DFT results

The (110) surface of MnCuCdAl [P4mm] (4.0 Å film) was studied in DFT-PBEsol, where its net moment equals 0.82 μB/atom. Within LDA+U, Sr<sub>2</sub>SbVO<sub>6</sub> [Amm2] is found to have a net moment of 0.08 μB/atom.